Computed values

PET-MAD-S 1.6+D3(BJ) (machine-learned potential) gives Te5 Zr1 (space group No. 63) an energy of formation of -0.59 eV/atom.

AM05 predicts that the (001) surface of CrB-type BaPb (12.0 Å thick film) has a density of states within about 0.2 eV of the Fermi level of 0.677 states/eV per atom.

LDA gives the (11-20) surface of FePd (space group R-3m) (8.0 Å film) a density of states within about 0.2 eV of the Fermi level of 0.872 states/eV per atom, a spin polarisation near the Fermi level of -66.20 % and a largest spin moment on one atom of 3.140 μB.

LDA gives S2 Sb4 Se3 Te1 (space group No. 8) (remark: doubtful: it includes the strain energy of another functional's geometry) an energy of mixing from Sb4Se3Te3 and Sb4Se3S3 in the P-1 structure of -13.42 meV/atom.